Calculated properties

[DFT-PBEsol] MnGaAl in P42/mmc, neutral Mn-on-Ga antisite, 24-atom cell, from the pure elements: formation energy = 1.63 eV
[optPBE-vdW] iron cobalt platinum nitride (FeCo2PtN) in P4/mmm, no. 123, neutral interstitial H, calculated in a cell of 30 atoms: DOS within ~0.4 eV of EF = 0.937 states/eV per atom, spin polarisation of the electronic states near the Fermi level = -57.36 %, total spin magnetic moment of the cell = 35.45 μB, highest spin magnetic moment among all atomic sites = 2.660 μB
[hybrid DFT (HSE06)] Ag5F3Br2 in C2/m, no. 12, neutral Ag vacancy (4-fold site), calculated in a cell of 30 atoms: theoretical max. energy gap near EF = 1.652 eV, theoretical HOMO-LUMO gap = 0.000 eV
[HISS] Sc3ZnAl3Ge2 in P-62m, (10-10) surface, 5.9 Å film (remark: doubtful: it includes the strain energy of another functional's geometry): surface energy γ = 1.20 J/m^2